formula; symmetry; system; measured; functional; remark; refr. index; birefringence magnitude
BIBO (BiB₃O₆); -; -; refractive index 1.7854 (single crystal, middle principal value); HSE06+D3; of the electrons alone, at long wavelengths; 1.80; 0.159
alpha-NbO2; I41/a; on the r2SCAN structure; -; r2SCAN with independent particles and r2SCAN's gap; at long wavelengths; 3.23; 0.269
zincochromite (ZnCr₂O₄); -; -; -; PBE+D3; of the electrons alone, at long wavelengths; 2.46; 0.000
orthorhombic BaY₂CuO₅; Pnma, no. 62; -; -; BLYP; of the electrons alone, at long wavelengths; 2.46; 0.483
cubic BaZrO3; Pm-3m; -; -; r2SCANh; of the electrons alone, at long wavelengths; 2.07; 0.000
rock-salt RbI; Fm3̄m, no. 225; -; refractive index 1.608 (at 10000 nm); PBE0; of the electrons alone, at long wavelengths; 1.61; 0.000
delafossite CuAlO₂; R3̄m, no. 166; using the r²SCAN-relaxed structure; -; DFT-PBEsol; on the structure from r²SCAN, of the electrons alone, at long wavelengths; 2.40; 0.358
K2Mo2O7; P-1; -; -; revPBE+D3; of the electrons alone, at long wavelengths; 1.79; 0.236
chalcopyrite CuGaS₂; -; -; refractive index 2.67 (chalcopyrite), size of the birefringence 0.0057 (ne < no); PBE+D3; of the electrons alone, at long wavelengths; 2.93; 0.000356
spinel CdCr₂O₄; Fd3̄m, no. 227; -; -; DFT (LDA); of the electrons alone, at long wavelengths; 2.65; 0.000
rock-salt CoO; -; structure relaxed with r2SCAN+D3; refractive index 2.33 (B1, at 589 nm); hybrid DFT (HSE06); "D3 may have made this false; on the structure from r²SCAN+D3, of the electrons alone, at long wavelengths"; 2.22; 0.000
2H-SnS2; P-3m1; on the r2SCAN+rVV10 structure; refractive index 2.16 (at 589 nm, least principal value), size of the birefringence 0.69 (CdI2 type, single crystal, at 690 nm); DFT-PBEsol; on the structure from r²SCAN+rVV10, of the electrons alone, at long wavelengths; 2.77; 0.485
alpha-GeSe; Pnma, no. 62; -; refractive index 4.25 (at 589 nm); r2SCAN+rVV10; of the electrons alone, at long wavelengths; 3.57; 0.211
langasite-type Sr₃Ga₃TaSi₂O₁₄; -; -; -; hybrid DFT (HSE06); of the electrons alone, at long wavelengths; 1.76; 0.0491
orthorhombic BaHo₂ZnO₅; Pnma, no. 62; -; -; PBE+D3; of the electrons alone, at long wavelengths; 2.13; 0.0246
orthorhombic BeAl₂O₄; Pnma, no. 62; -; refractive index 1.748 (chrysoberyl, natural mineral), size of the birefringence 0.009 (chrysoberyl, single crystal, at 589 nm); revPBE+D3; of the electrons alone, at long wavelengths; 1.77; 0.00798
layered perovskite Nd₂Ti₂O₇; -; -; -; HSEsol; of the electrons alone, at long wavelengths; 2.18; 0.0906
alpha-Al2O3; R-3c; -; refractive index 1.76 (sapphire, visible), size of the birefringence 0.008 (corundum, single crystal, visible); r2SCANh; of the electrons alone, at long wavelengths; 1.73; 0.00611
CdI2-type CoBr₂; -; -; -; BLYP; "it relaxed far from the starting structure; of the electrons alone, at long wavelengths"; 1.92; 0.841
hexagonal YInO₃; P6₃cm, no. 185; -; -; r2SCAN+D3; of the electrons alone, at long wavelengths; 2.01; 0.0273
C-type Sc₂O₃; -; -; refractive index 1.994 (at 589 nm); r2SCANh; of the electrons alone, at long wavelengths; 2.01; 0.000
paraelectric SbSI; -; at the r2SCAN+rVV10 geometry; SbSI (phase not stated): refractive index 2.7 (least principal value); r2SCAN+rVV10 with independent particles and r2SCAN+rVV10's gap; at long wavelengths; 3.23; 0.697
cubic CaF₂; Fm3̄m, no. 225; -; "refractive index 1.43 (fluorite, at 1000 nm); CaF2 (Fm-3m): size of the birefringence 0.0025 (evaporated film, from columnar microstructure, optic axis normal to film)"; DFT (r2SCAN); of the electrons alone, at long wavelengths; 1.48; 0.000
zinc-blende BeTe; -; using the r²SCAN-relaxed structure; refractive index 2.65 (at 589 nm); r2SCAN with spin-orbit coupling, by independent particles and with the shift to HSE06's gap, at 589 nm; -; 2.73; 0.000